{"formula": "Sr6GaRu2O12", "sg": "C2/m", "xc": "r2SCAN meta-GGA", "electron occupation of the 4s subshell per gallium atom": 0.5, "E_F-referenced center of mass of the occupied Ga 4s partial DOS [eV]": -7.79, "electron occupation of the 4p subshell per gallium atom": 0.7, "E_F-referenced center of mass of the occupied Ga 4p partial DOS [eV]": -5.45, "electron occupation of the 4d subshell per ruthenium atom": 5.7, "E_F-referenced center of mass of the occupied Ru 4d partial DOS [eV]": -4.82}
{"formula": "CsHICl", "sg": "Pm", "xc": "r2SCAN+rVV10", "ΔE_f [eV/atom]": -1.2}